Compound, Space group, Theory, Result
Cl6K3Na2Tl, "C2/m, No. 12", r²SCAN+rVV10 shifted to the HSE06 gap, onset of direct absorption at 1 per μm 5.03 eV; calculated onset above band gap 0.04 eV; onset of direct absorption at 10 per μm 5.40 eV; direct absorption at 589 nm 0.00 per μm; efficiency of an ideal solar cell 0.5 μm thick by direct absorption 0.0 %
B2EuIr2LaN2, "P4mm, No. 99", r2SCAN meta-GGA, "electrons per atom (filled shells, La 5d) 1.6; band centre from the Fermi level (filled shells, La 5d) -3.41 eV; electrons per atom (filled shells, La 4f) 0.2; band centre from the Fermi level (filled shells, La 4f) -2.52 eV; electrons per atom (filled shells, Eu 5d) 1.3; band centre from the Fermi level (filled shells, Eu 5d) -3.38 eV"
Pt3Ge, Imma, r2SCAN meta-GGA, interband ε2 (3 eV) 17; interband ε2 (5 eV) 8.6
Mn6Ni16Si7, "Fm-3m, No. 225", r2SCAN meta-GGA, colour CIELAB (L*) 79; colour CIELAB (a*) 0.00; colour CIELAB (b*) 3; colour CIELAB (C*) 3